* ZrBr* on Si-terminated ZrSi2(021) (c < a < b): rev-vdW-DF2 minimum adsorbate–surface Zr–Si distance 2.64 angstrom, shortest zirconium-zirconium bond from adsorbate to surface 3.11 angstrom, Zr–Br bond length in the adsorbate 2.51 angstrom